NH3 on the bare surface of amorphous Al2O3, coverage 0.90 per nm², intact
functional: r2SCAN+rVV10
remark: one small patch, and a learned potential made the glass
surface deformation energy: 0.30 eV
distortion energy of the adsorbate, E_dist,ads: 0.00 eV
ΔE_int of the deformed adsorbate and slab: -1.91 eV
nonlocal dispersion contribution to the adsorption energy: -0.09 eV
ΔE_ZPE on adsorption: 0.13 eV
highest harmonic vibrational frequency of the adsorbate: 3569 cm-1

PH3/amorphous SiO2 adsorption system, dried surface with strained, exposed silicon and 1.4 free OH per nm², coverage 0.69 per nm², intact
functional: r2SCAN+rVV10
remark: one small patch, and a learned potential made the glass; the surface is metastable, as it has a lower form
surface deformation energy: 0.73 eV
distortion energy of the adsorbate, E_dist,ads: 0.14 eV
ΔE_int of the deformed adsorbate and slab: -1.52 eV
nonlocal dispersion contribution to the adsorption energy: -0.14 eV
ΔE_ZPE on adsorption: 0.10 eV
highest harmonic vibrational frequency of the adsorbate: 2508 cm-1

CoCp(CO)2 adsorbed on Si(100)-(2×1), with one H on each dimer atom, coverage 0.85 per nm², intact
functional: r2SCAN+rVV10
surface deformation energy: 0.01 eV
distortion energy of the adsorbate, E_dist,ads: 0.00 eV
ΔE_int of the deformed adsorbate and slab: -0.44 eV
nonlocal dispersion contribution to the adsorption energy: -0.33 eV